First-principles data

Q: What does BLYP give for Co10TiAl [Imm2] (remark: doubtful: it includes the strain energy of another functional's geometry)?
A: The energy of mixing from Co5Al and Co5Ti in the P-62m structure is 13.74 meV/atom.